Simulation summary

Q: What does DFT (PBEsol) give for CuPt-ordered Ga2PAs in R3m, #160 (external pressure of 2 GPa)?
A: The directional harmonic mean hole mass ⟨1/mh*⟩⁻¹ is 0.153 m₀.

Task: estimate the HSE06 hybrid DFT result for orthorhombic Al3N2P in Cmc21, #36 (remark: doubtful).
Answer: directional harmonic mean hole mass ⟨1/mh*⟩⁻¹ 0.949 m₀

Q: What does DFT (PBEsol) give for Cd2ZnS2Se in P3m1 (at 4.5 GPa)?
A: The directional harmonic mean hole mass ⟨1/mh*⟩⁻¹ is 0.271 m₀.

Task: estimate the r2SCAN+rVV10 result for lithium niobate-type MgTiO3 (-2% (0001) biaxial strain).
Answer: directional harmonic mean hole mass ⟨1/mh*⟩⁻¹ 1.800 m₀, E_strain 10.42 meV atom⁻¹ and average of the two in-plane principal stresses (tension taken as positive) -8.427 GPa

Task: estimate the rVV10 result for monoclinic C14H24Ge2 in C2/m, #12 (remark: doubtful).
Answer: directional harmonic mean hole mass ⟨1/mh*⟩⁻¹ 2.600 m₀

Q: What does r2SCAN+D3(BJ)-ATM+SOC give for rhombohedral CIN in R3m, #160 (external pressure of 1 GPa)?
A: The directional harmonic mean hole mass ⟨1/mh*⟩⁻¹ is 1.342 m₀.

Task: estimate the EV93 result for C10H10Br2N2 in P-1 (remark: doubtful).
Answer: directional harmonic mean hole mass ⟨1/mh*⟩⁻¹ 4.704 m₀

Q: What does HLE16 give for orthorhombic CdBe4S3Te2 in Imm2, #44?
A: The directional harmonic mean hole mass ⟨1/mh*⟩⁻¹ is 0.556 m₀.

Q: What does DFT (PBEsol) give for tetragonal Mg2AuInS4 in I-42m, #121 (+2% (001) biaxial strain) (remark: doubtful)?
A: The directional harmonic mean hole mass ⟨1/mh*⟩⁻¹ is 0.489 m₀.

Q: What does r2SCAN+rVV10 give for tetragonal Ta4Ru2NiPdSn4 in I-4, #82?
A: The directional harmonic mean hole mass ⟨1/mh*⟩⁻¹ is 0.548 m₀.

Q: What does r2SCAN+D3(BJ) give for RuO4 in C2/c (+2% biaxial strain in the (001) plane, other dimensions held) (remark: doubtful)?
A: The directional harmonic mean hole mass ⟨1/mh*⟩⁻¹ is 2.731 m₀.

Q: What does r2SCAN meta-GGA give for rhombohedral KGeP in R3m, #160?
A: The directional harmonic mean hole mass ⟨1/mh*⟩⁻¹ is 0.410 m₀.

Q: What does r2SCAN meta-GGA give for monoclinic Sr2AuAsO6 in C2/m, #12?
A: The directional harmonic mean hole mass ⟨1/mh*⟩⁻¹ is 2.912 m₀, the Hill-averaged shear modulus GH is 42.94 GPa, the modulus of elasticity (Hill average) is 115.8 GPa, the Voigt-Reuss-Hill Poisson ratio ν_VRH is 0.348 and the polycrystalline longitudinal elastic wave velocity vl is 5.207 km/s.

Q: What does r2SCAN+D3(BJ) give for AgC2N3 in Cmcm (remark: doubtful)?
A: The directional harmonic mean hole mass ⟨1/mh*⟩⁻¹ is 1.097 m₀.

Task: estimate the DFT (PBEsol) result for Ga5Al2Sb7 in I-4m2 (+2.4% uniaxial strain along [001]) (remark: doubtful: the gap is so narrow that the bands may be inverted).
Answer: directional harmonic mean hole mass ⟨1/mh*⟩⁻¹ 0.046 m₀

Task: estimate the DFT (PBEsol) result for monoclinic Sr2PbB3P3O15 in C2, #5 (uniaxially strained by +2% along [100]) (remark: doubtful).
Answer: directional harmonic mean hole mass ⟨1/mh*⟩⁻¹ 1.615 m₀